We ran r2SCAN meta-GGA on tetragonal Ir3Sn4Sr2Zn in No. 115 and found that its reflectance at a wavelength of 450 nm is 48 %, its reflectance at a wavelength of 550 nm is 57 %, its reflectance at a wavelength of 633 nm is 52 % and its reflectance at a wavelength of 650 nm is 54 %.
When Ag5CuF8 in I-4 is calculated with r2SCAN meta-GGA, the K0 is 66 GPa.
When K4SnO4 in P-1 is calculated with r2SCAN meta-GGA, the single-crystal elastic constant C11 is 67.0 GPa, the single-crystal elastic constant C12 is 26.2 GPa, the single-crystal elastic constant C13 is 26.9 GPa, the single-crystal elastic constant C22 is 63.1 GPa, the single-crystal elastic constant C23 is 31.6 GPa and the single-crystal elastic constant C33 is 53.1 GPa.
We ran r2SCAN+rVV10 on monoclinic Ga2Se2Te2Zn in No. 5 and found that its average Bader charge of Zn is 0.69 e, its average Bader charge of Ga is 0.88 e, its average Bader charge of Te is -0.47 e and its average Bader charge of Se is -0.75 e.